{"formula": "(111) Co8Ni13B6Sb2 surface", "sg": "Fm-3m, #225", "xc": "PET-MAD", "adsorption energy of intact H2O from a machine-learned potential, with geometries optimized by the same potential [eV]": -0.91}